We ran WC on rhombohedral antimony (space group R-3m) (uniaxial strain ∥ [1-100]: -2.25%) and found that its E_strain is 3.021 meV/atom and its applied uniaxial stress (σ > 0 for tension) is -1.440 GPa.
When GdCo12C6 (space group R-3m) is calculated with PBE+U, the magnetization M is 0.24 μ_B/atom.
We ran DFT-PBEsol on Sr2HfTiO6 (space group P4/mmm) (-0.5% uniaxial strain along [100]) and found that its CBM effective mass is 0.62 m_e.
When ZB gallium arsenide ((110) plane strained biaxially by -1%) is calculated with DFT-PBEsol, the calculated band-gap energy is 0.48 eV. In the lab, unstrained GaAs (sphalerite, F-43m) shows a band gap of 1.42 eV (298 K).